| compound | symmetry | method | result |
|---|---|---|---|
| Tl2Ni(H2P2O7)2·2H2O | P-1, No. 2 | r2SCAN+U+rVV10 shifted to the HSE06 gap | refractive index at 589 nm (at 38° from a) 1.68; refractive index at 589 nm (at 45° from b) 1.68; refractive index at 589 nm (at 23° from c) 1.71 |
| C13H9N3O6S2 | P-1, No. 2 | r2SCAN+rVV10 | mean Bader charge (C) 0.01 e; mean Bader charge (H) 0.12 e; mean Bader charge (O) -0.48 e; mean Bader charge (N) 0.39 e; mean Bader charge (S) 0.27 e |